Formula & Space group & System & Theory & Longest Y–neighbour distance in the first coordination sphere [Å] & ε$_{zz}$ (z normal to the (100) plane) [%] \\
\hline
YGaAl$_{3}$N$_{5}$ & Imm2, no. 44 & +1.5% (100) biaxial strain & r2SCAN & 2.222 & -0.781 \\